Calculated properties

When BaW₄B₄ in I4̄2m, No. 121 is calculated with DFT (r2SCAN), the cell volume per atom is 17.4 Å³ per atom.
We ran r²SCAN+U on Co₈(IO₃F)(SO₄)₇ in Cm, No. 8 and found that its cell volume per atom is 11.4 Å³ per atom.
We ran r²SCAN+D4 on KLa₇Pt₂Rh₂Te₆ in P3̄m1, No. 164 and found that its cell volume per atom is 30.7 Å³ per atom.
When NaLi₂Mg₆Ga₃Te₁₂ in Pmn2₁, No. 31 is calculated with r²SCAN+rVV10, the cell volume per atom is 32.3 Å³ per atom.
We ran hybrid DFT (HSE06) on Zn₄Ga₃Al₅O₁₆ in R32, No. 155 and found that its cell volume per atom is 9.8 Å³ per atom.
When Zr₃SnB₅ in P3̄m1, No. 164 is calculated with DFT (r2SCAN), the cell volume per atom is 12.4 Å³ per atom.
When CdBeSe₂ in Pna2₁, No. 33 is calculated with r²SCAN+rVV10, the cell volume per atom is 21.9 Å³ per atom.
When Ta₂SbSe₂ in P2₁/m, No. 11 is calculated with r²SCAN+rVV10, the cell volume per atom is 21.2 Å³ per atom.